Calculated properties

[DFT-PBE] WVO4 (P21/c), no spin: mean density of states in a window of roughly ±0.4 eV centred on E_F = 0.587 states/eV per atom, energy relative to the ferromagnetically initialized configuration = 84.12 meV per V atom